Calculated properties

LDA run on CuHgSBr [Pmma], (100)-plane biaxial strain: +1% finished: me* = 0.33 m0
LDA+U run on ZrSn2GeO8 [Cmm2] finished: me* = 0.29 m0
optB88-vdW run on InBPSb [R3m], under 3 GPa pressure finished: me* = 0.34 m0
LDA run on ordered Na₀.₅Li₀.₅MgF₃ [Amm2] finished: me* = 0.57 m0
PBE run on Cs2MnNiI6 [P-3m1], -3.6% uniaxial strain along [1-100] (remark: doubtful) finished: me* = 1.52 m0
PBEsol+D3(BJ) run on ordered MgS₀.₅Se₀.₅ [R-3m], (11-20)-plane biaxial strain: +2.4% finished: me* = 0.31 m0
PBEsol run on Cs2Sn2Cl3I3 [P-4m2] finished: me* = 0.23 m0
PBEsol run on RbCuMnS₂ [I-4m2], (100)-plane biaxial strain: -0.5% finished: me* = 0.85 m0